Simulation summary

Within transition-state theory on ωB97M-V//r2SCAN+rVV10, methoxo(methyl)bis(methylcyclopentadienyl)hafnium adsorbed on a full inhibitor layer of ethanol (bound by EtOH + OH* → C2H5O* + H2O; 5.9 per nm²) on amorphous HfO₂ with 6.7 OH per 100 Å² of surface (1.19 nm² cell, gas at 10 Pa) (remark: not checked against measurements; one patch of a glass that a learned potential made; with estimated vibrations) is found to have a base-10 logarithm of the equilibrium fractional coverage of the intact adsorbate at 250 °C, without reactions of -6.0. Within r2SCAN+rVV10, the reaction Ru(tmm)(CO)3 → Ru(tmm)(CO)2* + CO* (Ru(tmm)(CO)3 = tricarbonyl(trimethylenemethane)ruthenium) at a full inhibitor layer of phenol (bound by phenol → C6H5O* + ½ H2; 5.6 per nm²), less one molecule per cell, on pristine TiN(100) (1.78 nm² cell) (remark: not checked against measurements; from a constrained structure, not a true saddle) is found to have an apparent barrier (transition state vs. separated reactants) of 3.55 eV, a ΔE‡ (from the adsorbed state) of 4.32 eV and a TS energy on the inhibited surface relative to that on the uninhibited surface, each at its best site of 4.32 eV.